DFT results

[RPBE] monoclinic ordered Ge₀.₄Si₀.₆ (C2/m, No. 12), (110) surface, 7.7 Å thick hydrogen-passivated film: E_vac − E_CBM = 3.16 eV